{"formula": "ordered K0.5Na0.5MgGe2O5F", "sg": "C2/m, no. 12", "xc": "r2SCAN meta-GGA", "frequency of the lowest Γ-point optical mode (negative values denote imaginary frequencies) [cm-1]": 61.76}